Calculated properties

InTl2GaSe4 (P2/m), +1.5% biaxial strain in the (001) plane by GGA-PBEsol -> energy relative to the unstrained structure 2.818 meV per atom, average of the two in-plane principal stresses (tension taken as positive) 1.294 GPa